First-principles data

Compound & Case & Theory & Remark & Local moment on the Mo atom (charge 0, in its PAW sphere) [μB] \\
\hline
paraguanajuatite (Bi2Se3) & Bi-site Mo (Mo_Bi) & r²SCAN+rVV10 & the spin is unsure & 2.47 \\